Simulation summary

WFe22B6 (space group F-43m, No. 216) | r2SCAN | maximum atomic magnetic moment μ_max: 3.13 μ_B | magnetic polarization J: 2.00 T | magnitude of the spin polarization at the Fermi level: 31 % | energetic preference for ferromagnetism over the lowest-lying alternative ordering: 49 meV per magnetic atom
indium(II) telluride (InTe) (space group I4/mcm, No. 140), (100) surface plane | PBEsol | surface energy: 0.2 J/m2
trirutile-type lithium hexafluoromolybdate(IV) | r²SCAN+U (remark: the magnetic order is undecided) | net magnetization: 0.2 μ_B/atom
SrZn2O3 (space group Cmc21, No. 36) | HSE06 | low-frequency dielectric constant: 9